r²SCAN with semicore states run on amorphous In-Ga oxide (In:Ga = 1:1), In atom (bonded to 5 O at 2.08 to 2.17 Å), defect-free, quenched sample 4 (remark: such values missed their lab check, which had only other elements; a learned potential made the glass) finished: ¹¹⁵In nuclear quadrupole coupling constant (C_Q) = 266 MHz
PBE0-D3(BJ)//ωB97X-D3(BJ) run on gaseous ReO3Cl, name: chlorotrioxorhenium (remark: not checked against measurements) finished: ionisation energy (vertical) = 12.12 eV, first adiabatic ionization energy = 11.83 eV, vertical electron affinity = 1.53 eV, adiabatic electron affinity Eea = 1.92 eV, vertical detachment energy of the anion = 2.61 eV
harmonic transition-state theory on r²SCAN+rVV10//rev-vdW-DF2 run on dissociation of adsorbed AlH₂Cl into adsorbed AlH₂ and Cl on the Al/Ni-terminated NiAl(110) surface (remark: the same calculation in rev-vdW-DF2 missed its lab check on barriers; no saddle was found on the path) finished: log10 k_fwd (s⁻¹) at 200 °C = 8.4, log10 k_fwd (s⁻¹) at 300 °C = 9.4, log10 k_fwd (s⁻¹) at 400 °C = 10.1, log₁₀(k_−1/s⁻¹), reverse step, per site with θ = 1 for each reacting adsorbate, T = 300 °C = 13.1, log10 of the reaction probability per gas-surface collision at 300 °C = 0.0
RPBE//r²SCAN+rVV10 run on H-covered Ge(001)-2×1, with its top layer of Si, reaction H* + H* → H2(g) (recombinative desorption) with one atom from each of two neighbouring top atoms that aren't dimerised (SiH-H and SiH-H), A = 2.56 nm² per surface cell (remark: r2SCAN+rVV10 missed its lab check on barriers; a lower path may exist) finished: activation energy = 2.55 eV, reverse barrier height with respect to the products in their adsorbed state = 2.59 eV